Calculated properties

Compound; Symmetry; Case; Method; Remark; Result
Sn2SSe3; Cm; sheet, 2 layers; TPSS; doubtful; valence band maximum below the vacuum level 6.0 eV
SrYCoO₄; I4mm, No. 107; -; DFT (PBEsol); -; D(E) averaged from about 0.4 eV below to about 0.4 eV above EF 0.273 states/eV per atom